First-principles data

α-Al2O3 in R-3c, Al-site vanadium, μ_tot(q = +2) = 0 μB, μ_tot(q = +1) = 1 μB | DD-r²SCAN | (+2/+1) charge transition level above the VBM 1.86 eV | (+2/+1) charge transition level below the CBM 8.28 eV